GGA-PBE gives W4S3Se5 (Cm) (Cm order with 45% unlike pairs) (remark: doubtful: it includes the strain energy of another functional's geometry) a relative energy vs. the Cm ordering with 50% heteroatomic pairs of 0.348 meV/atom.
GGA-PBEsol gives RhAg$_2$Cu$_2$Al$_5$ (Cm, No. 8) a density of states within about 0.2 eV of the Fermi energy of 0.257 states/eV per atom.
In the lab, Cr2O3 (corundum, R-3c) at ambient pressure shows an ordered moment of 2.8 μB (for Cr, neutron diffraction). LDA predicts that Cr$_2$O$_3$ (R$\bar{3}$c, No. 167) (under an applied pressure of 10 GPa) has a maximum atom-resolved spin moment of 2.701 μB.
r2SCAN+SOC gives PbTiO3 (Pm-3m) (on the lattice of PbHfO3) (remark: doubtful) an electron band mass of 0.83 m₀.
GGA-PBEsol gives SiSn (Cm, No. 8) (ε$_{biax}$ = -0.75% in the (001) plane) a volume of 26.3 Å³/atom.
GGA-PBEsol predicts that BaSrHfSnO$_6$ (F$\bar{4}$3m, No. 216) (+0.75% strain applied along the [110] axis) has a volume of 13.9 Å³/atom.
GFN1-xTB (tight binding) predicts that cubic InN (ε$_{biax}$ = -3% in the (001) plane) has a lowest optical-branch frequency at the BZ center (negative for an imaginary mode) of 435.5 cm^-1.
GGA-PBEsol gives Cr$_5$B$_3$ (I4/mcm, No. 140) (-3.6% strain applied along the [001] axis) a density of states within about 0.4 eV of the Fermi energy of 0.750 states/eV per atom.